Calculated properties

[r2SCAN-D4//ωB97X-D3(BJ)] the gas-phase dissociative ionization e⁻ + PH2(NH2) → PH(NH2) + H⁺ + 2 e⁻ (remark: not checked against measurements; a structure keeps a stray imaginary mode): thermochemical onset at 0 K = 16.63 eV
[transition-state theory on RPBE//r2SCAN+rVV10] Si0.5Ge0.5(100)-(2×1), with one H on each dimer atom, etch step (*Si)SiH3 + *Ge-H → *Si + *Ge + SiH4(g) (SiH4 leaving, with a neighbour's H; once the site has reacted with 2 H2), at the Si that starts bonded to H at 1.48, H at 1.48, H at 1.49 and Si at 2.35 Å, whose 2.35 Å bond breaks, 1.22 nm² cell (remark: r2SCAN+rVV10 missed its lab check on barriers; one random arrangement of the alloy): log10 of the first-order rate constant (s⁻¹) for crossing the reaction barrier at 25 °C = -7.2, log10 of the first-order rate constant (s⁻¹) for crossing the reaction barrier at 250 °C = 2.2, log10 of the first-order rate constant (s⁻¹) for crossing the reaction barrier at 600 °C = 7.2
[r2SCAN+rVV10 on rescaled rev-vdW-DF2 geometries] subsurface H_i beneath Co/Si-terminated CoSi(100), H coverage of 1.3 atoms/nm², most favorable site 2.15 to 4.3 Å beneath the surface (remark: the same calculation in rev-vdW-DF2 missed its lab check on pure metals; the slab may have a lower magnetic state; the clean slab may be magnetic): absorption energy of H relative to ½ H2(g) (negative = exothermic) = 0.81 eV
[r2SCAN+rVV10//rev-vdW-DF2] *CH4 → *CH3 + *H on Ru(0001) predosed with iodine to 5.9 atoms nm⁻², supercell area of 1.02 nm² (remark: the same calculation in rev-vdW-DF2 missed its lab check on clean surfaces' barriers): intrinsic activation energy of the surface step, from the adsorbed reactant = 0.70 eV, reverse activation barrier from the separately adsorbed products = 0.52 eV, TS energy vs. gas-phase reactant = 0.43 eV, E_TS(covered) − E_TS(clean), both relative to the gas phase = -0.01 eV
[r2SCAN+rVV10 with HSE06 band edges] gamma-InSe (R3m), Cu interstitial (remark: a lower state may be missing): highest stable charge state = 1 e, lowest charge state that is stable = 0.00 e
[harmonic transition-state theory on optB88-vdW//rev-vdW-DF2] reaction Ti(N(CH3)2)2Cl* + Al(CH3)3Cl* → Ti(N(CH3)2)2(CH3)Cl* + Al(CH3)2Cl* on Al-terminated γ-TiAl(110) (remark: the same calculation in rev-vdW-DF2 missed its lab check on barriers; a lower minimum lies just before the saddle; only an estimate, as no saddle converged): log10 of the forward reaction rate per site in s⁻¹ at unit coverages and 200 °C = -3.6, log10 of the forward reaction rate per site in s⁻¹ at unit coverages and 300 °C = -0.8, log10 of the forward reaction rate per site in s⁻¹ at unit coverages and 400 °C = 1.1
[r2SCAN on HSE06 geometries] diamond cubic Si, substitutional As paired with the N interstitial, defect charge +1, electron spin 1/2, point symmetry ~C1 (remark: this charge is never the stable one): summed spin population Σρ(As) = 0.01 electrons, summed spin population Σρ(N) = 0.02 electrons, summed spin population Σρ(Si) = 0.97 electrons
[r2SCAN+rVV10//rev-vdW-DF2] Ir(C2H4)F5 adsorbed on IrAl(110) exposing both Al and Ir atoms (remark: the same calculation in rev-vdW-DF2 missed its lab check; some starts fell apart, so it may be short-lived): formation energy relative to Ir(s), CH4(g), HF(g) and H2(g) = 2.31 eV
[r2SCAN] LiNbO3 (R3c), LiNbO3-type crystal, [10-11] tensile test, cell otherwise free to relax (remark: not checked against measurements; approximate; only a few wavevectors were tested): ideal strength (true stress, limited by elastic instability) = 10.4 GPa, relative elongation ΔL/L_0 at the first loss of stability = 9.0 %
[r2SCAN + Landauer transport] bcc Mo(110)/bcc Nb(110) (4 ML)/bcc Mo(110) trilayer, listed bottom to top, strain ≤ 3.1%, close-packed rows parallel (remark: this method missed its lab check on sharp joins of pure metals; an idealized interface): specific resistance (resistance × area) = 0.926 fΩ m², mean electron reflection probability = 51.1 %, Landauer conductance divided by cross-sectional area = 0.5516 ×10¹⁵ S/m²
[ωB97M-V/SMD//B3LYP-D4 with no outer waters] [Zn(HCO3)(OH)(H2O)3] dissolved in water, trigonal bipyramidal, singlet, ligand bound by 1 O, protonated at O; ligand, in any protonation state: carbonate: partial charge on Zn from IAO population analysis = 1.55 e, intrinsic atomic orbital charge on the carbonate ligand = -0.8 e, average intrinsic atomic orbital (IAO) charge per coordinated water molecule = 0.03 e, sum of IAO atomic charges over the OH ligand = -0.84 e, most positive IAO partial charge among the hydrogen atoms = 0.436 e
[r2SCAN+rVV10] amorphous HfO2 surface bearing 6.7 OH groups per nm², reaction O-H* + Hf(NMe2)4 → O-Hf(NMe2)3* + HNMe2 (Hf(NMe2)4 = tetrakis(dimethylamido)hafnium) at a full inhibitor layer of trichloro(propyl)silane (bound by Si(nPr)Cl3 + H* → SiC3H7Cl2* + HCl; 2.5 per nm²), surface cell area 1.19 nm² (remark: a surface atom is drawn up, over an unknown barrier; an unconfirmed saddle; one patch of a glass that a learned potential made): d_TS(H–N), reacting atoms = 2.04 Å, d_TS(Hf–O), reacting atoms = 2.41 Å, d_TS(O–H), reacting atoms = 0.98 Å, d_TS(Hf–N), reacting atoms = 2.10 Å
[rev-vdW-DF2] adsorbed Al(CH3)3 on Al-terminated Al3Ti(110) (remark: this method missed its lab check; some starts fell apart, so it may be short-lived): adsorption energy E_ads (negative = bound) = -0.94 eV, formation energy referenced to solid Al and gas-phase CH4 and H2 = 1.07 eV
[r2SCAN-D4//ωB97X-D3(BJ)] gaseous Al(CF3)3, name: tris(trifluoromethyl)aluminium (remark: this method's mean absolute error is over its lab check's limit): vertical ionisation energy (VIE) = 11.03 eV
[PBE0-D3(BJ)] gaseous [ScH3]2: shortest Sc-H bond in the coordination sphere of the central atom = 1.832 Å, upper end of the range of central Sc to ligand H distances = 1.966 Å, IAO charge on the central Sc = 1.07 e, Bader charge of the central Sc atom = 1.81 e, d(M···M), M = central atom = 2.491 Å
[PBEsol] Ta3Be2 (P4/mbm) (remark: not checked against measurements): S_F, summed over both spins = 32.9 Å⁻², average Fermi velocity = 4.02 ×10⁵ m/s, electronic density of states at the Fermi energy, N(E_F) = 0.773 states/(eV atom)
[r2SCAN] amorphous In-Ga-Zn-O (In:Ga:Zn = 1:2:1), O atom (bonded to 2 In and 2 Ga; 3.22 Å from the defect) at interstitial H (charge -1; as a hydroxyl; nearest metals Ga at 2.4 Å, In at 2.5 Å, Ga at 2.8 Å, Ga at 2.9 Å and In at 3.0 Å) (remark: not checked against measurements; a learned potential made the glass; it may ionize in a larger cell; metals trap two of the electrons, and in HSE06 such forms are almost never as stable as charge +1; includes a lasting rearrangement of the glass; without the cell's charged background, about 0.2 eV higher per unit of positive charge; with the core hole its sign may differ): initial-state ΔBE(O 1s) vs. the O mean in the defect-free film = -0.14 eV, initial-state O 1s core-level binding energy shift relative to the same atom in the defect-free structure = 0.13 eV
[HSE06 on r2SCAN geometries] a-In-Ga-O (cation ratio In:Ga = 1:5), O atom (bonded to 1 In and 3 Ga; 3.99 Å from the defect) at an O vacancy holding one H (charge +1; as H on metal; the missing O was bonded to 3 Ga; nearest metals Ga at 1.8 Å, Ga at 1.8 Å, Ga at 2.2 Å, Ga at 3.5 Å and Ga at 3.9 Å) (remark: such values missed their lab check; a learned potential made the glass): C_Q (e²qQ/h) of ¹⁷O = -4.13 MHz
[optB88-vdW on rev-vdW-DF2 geometries] clean Cu(111), ordered monolayer of the thiol C18H38S (R-SH → RS* + ½ H2, R = octadecyl), packing density 4.55 molecules/nm², 1 per supercell (remark: not checked against measurements; without the metal adatoms that real thiolates bind): reaction energy per molecule relative to the uncoated surface and gas-phase molecules (negative = favorable) = -3.17 eV
[ωB97X-D3(BJ)] transition state of the gas-phase reaction Hf(MeCp)2(CH3)2 + cyclo[CH2SiH2CH2SiH2] → Hf(CH2SiH2CH2SiH2CH3)(MeCp)2(CH3), singlet path; second reactant: a molecular model of a carbosilane ring of two Si; surface modeled: a low-k organosilicate (remark: another of the model's groups binds in the highest saddle, which may lie too low): d(Hf–C) of the breaking bond = 2.60 Å, bond order (Mayer) of the Hf–C bond undergoing cleavage = 0.55, d(Si–C) of the breaking bond = 2.02 Å, bond order (Mayer) of the Si–C bond undergoing cleavage = 0.74, length of the forming Hf–C bond = 2.53 Å, Mayer bond order (MBO) of the Hf–C bond being formed = 0.45
[r2SCAN+rVV10] slab model of the orthorhombic Pca21 Hf0.5Zr0.5O2 (110) surface (free-standing, 8 cation layers), P ∥ c, alt. Hf/Zr planes, O swapped for 2 F on both sides, 3× per side per 37 Å² (remark: not checked against measurements; it may have no barrier to the lower form; only metastable): mid-film polar off-centering as a proportion of bulk, measured along the bulk off-centering direction = 88 %, in-plane polar displacement of cations relative to anions at the film centre (magnitude) = 0.255 Å, mid-film cation–anion polar displacement (out-of-plane magnitude) = 0.000 Å
[r2SCAN+rVV10] wurtzite-type Al0.75Sc0.25N with yttrium substituted on 16.7% of the cation sites, (0001) growth plane, -2% biaxial strain, disorder represented by a single quasi-random Al28Sc12Y8N48 supercell (remark: this method missed its lab check): square of the thickness-mode electromechanical coupling factor k_t = 13.2 %
[CCSD(T)//ωB97X-D3(BJ)] dissociation of an isolated CoCl2Br molecule into CoClBr and Cl⁻ upon capture of a free electron (remark: not checked against measurements; some of this molecule's thresholds have a large triples correction): thermochemical onset at 0 K = -1.66 eV
[r2SCAN] amorphous HfO2 between TiN(001) electrodes, O atom (bonded to 4 Hf at 2.16 to 2.37 Å; 4.4 Å into the amorphous HfO2 from the electrode's outer plane) in a stack (remark: one small model of the interface; the stack has a lower, rebuilt form): ground-state Bader charge of O = -1.41 e, number of electrons gained by the core-ionized atom in bands within ~1 eV of E_F = 0.00
[rev-vdW-DF2] one V atom on free-standing pristine monolayer 1H-TaS2, at the transition state for passing through: distance of the atom from the monolayer mid-plane = 0.54 Å, electrons lost by V according to Bader charge analysis = 1.10 e, Hirshfeld moment on V = 0.00 μB, net magnetic moment (spin) = 0 μB, minimum V–S distance = 2.19 Å, minimum V–Ta distance = 2.51 Å
[RPBE//rev-vdW-DF2] an adlayer of dmbd on Ru/Si-terminated CsCl-type RuSi(110), 1.7 nm² cell, dmbd: 2,3-dimethylbutadiene (remark: not checked against measurements): coverage-averaged adsorption energy at 0.6/nm², per adsorbate, negative when stable = 0.10 eV, coverage-averaged adsorption energy at 1.2/nm², per adsorbate, negative when stable = 0.24 eV, coverage-averaged adsorption energy at 1.8/nm², per adsorbate, negative when stable = 0.42 eV, coverage-averaged adsorption energy at 2.4/nm², per adsorbate, negative when stable = 0.66 eV
[HISS] missing O atom near the interface of amorphous HfO2 with amorphous InGaZnO4, 0.1 Å into the amorphous InGaZnO4 from interface 2, total charge +1, reaction: H in the O vacancy → the vacancy + H on a nearby anion (remark: one path at one site in one model; not checked against measurements): forward barrier height = 1.43 eV
[HSE06 ΔSCF on r2SCAN geometries] beta-Ga2O3 (C2/m), S on O's site, charge 0, on the O site with 3 Ga at 1.84 to 1.94 Å, atom: O with 3 Ga at 1.85 to 1.95 Å, 2.8 Å from the defect (remark: such values missed their lab check): O 1s XPS chemical shift vs. the equivalent site in the defect-free crystal = -0.18 eV, O 1s binding energy minus its site-averaged value in the defect-free lattice = -0.41 eV
[harmonic transition-state theory on rev-vdW-DF2] cyclo[CH2CH2CH2CH2CH2]* -> cyclo[CH2CH2CH2CH2CH]* + H* on Si-terminated NbSi2(10-12) (remark: this method missed its lab check on barriers): log10 of the forward rate coefficient in s⁻¹ at 200 °C = -0.5, log10 of the forward rate coefficient in s⁻¹ at 300 °C = 1.6, log10 of the forward rate coefficient in s⁻¹ at 400 °C = 3.0, log10 of the reverse rate coefficient in s⁻¹ per surface site at 300 °C, for unit coverages of the reacting species = -1.1, log10 of the fraction of gas-phase collisions with the surface that lead to reaction at 300 °C = -10.6
[PBEsol on HSE06 geometries] beta-Si3N4, Zr substituting for Si, charge -1, spin 1/2, about Cs symmetry, nucleus: Si with 4 N at 1.67 to 1.76 Å, 2.93 Å from the atom with the most spin, mean of 2 alike: net spin within the atom's Voronoi cell = 0.077 electrons
[r2SCAN on r2SCAN+rVV10 geometries] bare C54-TiSi2(001), surface Si atom (bonded to 2 Si and 4 Ti, and to Si of the adsorbate; level with the adsorbate-free surface's top heavy atom) beside intact adsorbed Si2H6, coverage 0.64 per nm² (remark: the thin slab distorts; the surface is metastable, as it has a lower form; partly dissociated, with a bond stretched by over 18%; at best metastable, as a reacted form is lower): ground-state Bader charge of Si = -0.45 e, Q_Bader of Si (final state, incl. core-hole charge) = -1.24 e
[scalar-relativistic Hartree-Fock] free pair of neutral vanadium and barium atoms, lowest state identified, atoms colliding head-on, vs. initial relative kinetic energy (remark: not checked against measurements): distance of closest approach r_0 at E = 3000 eV = 0.4388 Å